Simulation summary

r2SCAN+rVV10 run on initially bare ZrN(100), after adsorbing 2.4 H per nm², removal of one surface atom as ZrH(g), 0.84 nm² cell (remark: not checked against measurements; an upper bound) finished: removal energy at the easiest site found, with any ligands taken from the surface = 8.50 eV
PBEsol ΔSCF on r2SCAN+rVV10 geometries run on clean TiN(100) slab, O atom (in C4H10O3P; bonded to H and P) of reacted BuPO3H2 (split into C4H10O3P (on Ti) and H (on Ti)), 0.56 nm⁻² coverage (remark: its lab check passed, but had no case like this; other products may be lower; the hole is probably overscreened in this small cell) finished: O 1s BE (vs. E_F, one-point calibration to experiment) = 532.36 eV
transition-state theory on r2SCAN+rVV10 with rev-vdW-DF2's prefactor run on a single Pd adatom on bare β-Mo2N(001) (remark: this method missed its lab check on barriers; the slab's magnetism may be an artefact) finished: hopping rate per path in the second easiest direction at 25 °C = 1.1e-10 s⁻¹, hopping rate per path in the second easiest direction at 100 °C = 3.4e-06 s⁻¹, hopping rate per path in the second easiest direction at 250 °C = 0.46 s⁻¹, hopping rate per path in the second easiest direction at 400 °C = 320 s⁻¹
RPBE//r2SCAN+rVV10 run on AlN(0001) with three F for every four top Al atoms, after adsorption of 1.0 HF per nm², reaction HF(g) → HF(surface, split or whole), 1.00 nm² surface cell (remark: not checked against measurements; a rebuilt layer, which a real surface needn't reach; the polar slab has an unscreened field) finished: average reaction energy from zero to this coverage = -1.10 eV
rev-vdW-DF2 run on hydroxylated α-cristobalite SiO2(101) (single silanols, 4.9 OH/nm²), band of the bend of OH bonded to Ge (the lower in wavenumber of 2 such; one mode per cell) at the reacting site after the step Ge-O-H* + HfCl4 → Ge-O-HfCl3* + HCl (earlier: GeCl4 binds at O-H and loses Cl as HCl, then H2O replaces the grafted group's Cl with OH, releasing HCl (three times)), cell area 1.6 nm² (remark: such values missed their lab check in r2SCAN+rVV10; the product may have lower forms) finished: ω_harm = 936 cm⁻¹
LC-ωPBE-D3(BJ)/SMD//B3LYP-D4 run on cleavage of the Ga–As bond by HF in water for the Ga(OH)2(H2O)-AsH2 cluster model of GaAs, 1 further explicit water, 1 mol/L etchant, metal-first pathway (the new group binds the metal first) (remark: this method missed its lab check; the metal has fewer neighbors than in many solids, so may react far more easily than its film; the metal may hold too few waters; ωB97M-V's barriers on metals are below measured ones) finished: activation free energy at 25 °C (largest rise from the reactants or any earlier minimum) = 59.9 kJ mol⁻¹, log10 k (Eyring, per bond, k in s⁻¹, 25 °C, 1 M etchant) = 2.3
r2SCAN on HSE06 geometries run on α-Al2O3, Ge–Hf complex (Ge_Al–Hf_Al), defect charge +1, electron spin 1/2, point symmetry ~C3 (remark: this charge is never the stable one) finished: total net spin on aluminum atoms = 0.02 electrons, total net spin on germanium atoms = 0.40 electrons, total net spin on hafnium atoms = 0.02 electrons, total net spin on oxygen atoms = 0.56 electrons
HSE06 on r2SCAN+rVV10 geometries run on an antiparallel bilayer of CdCl2 on HfSe2 in AbC AcB stacking, sites lettered from the bottom, anions in capitals, strained to a common lattice (remark: not checked against measurements) finished: energy of the valence band top at the Gamma point measured from the vacuum level above = -6.115 eV, wavefunction weight on layer 1 from the bottom at the valence band edge E_v = 100 %, wavefunction weight on layer 2 from the bottom at the valence band edge E_v = 0.00 %, CBM energy at the M point referenced to the top-surface vacuum level = -4.751 eV, layer 1 contribution to the CBM (layers counted from the bottom) = 100 %, layer 2 contribution to the CBM (layers counted from the bottom) = 0.00 %
GGA-PBEsol run on perovskite phase of RbNbO3, stress-free, space group Amm2 (remark: not checked against measurements; the perovskite cell is probably only metastable; one mode may be slightly unstable) finished: lowest non-acoustic phonon frequency at the gamma point (20-atom cell, LO-TO splitting omitted) = 41 cm⁻¹, maximum zone-center optical frequency ω_max for the 20-atom cell excluding LO-TO splitting = 855 cm⁻¹
r2SCAN+rVV10 run on hydroxylated m-HfO2(-111) surface (OH coverage: 2.3 nm⁻² terminal, 2.3 nm⁻² bridging), loss peak (mostly the O-H stretch of OH bonded to Hf) in the infrared difference spectrum (after less before, reacting groups only, field normal to the surface, 20 cm-1 line width) of the step O-H* + TiCl4 → O-TiCl3* + HCl, cell area 1.3 nm² (remark: not checked against measurements; the product may have lower forms) finished: equivalent single-line IR intensity of the bleach (peak-height basis, per cell) = 13 km/mol
optB88-vdW//rev-vdW-DF2 run on reaction SiIOC(CH3)(CHC(CH3)(O))* → SiOC(CH3)(CHC(CH3)(O))* + I* on Ni/Si-terminated NiSi(010) (axes b < a < c) (remark: the same calculation in rev-vdW-DF2 missed its lab check; the saddle has no imaginary mode on a rigid slab) finished: reaction barrier measured from the adsorbed reactant = 0.70 eV
r2SCAN+rVV10 run on bare (0001)-oriented Ru, band of the antisymmetric Ru-O stretch of O bonded to three Ru (2 modes per cell) at the reacting site after the step OMe* → O* + CH3* (earlier: OMe is adsorbed alone), cell area 1.0 nm² (remark: such values missed their lab check in r2SCAN+rVV10; the product may have lower forms) finished: lowest harmonic frequency in the band = 425 cm⁻¹, harmonic vibrational frequency of the band's highest mode = 431 cm⁻¹